Calculated properties

[r2SCAN meta-GGA] ZrC (Fm-3m), Cr migration by the vacancy mechanism, on Zr's site, paired with a vacancy of Zr (remark: this method missed its lab check; a lower path may be missing): Ea for diffusion at constant cv = 3.70 eV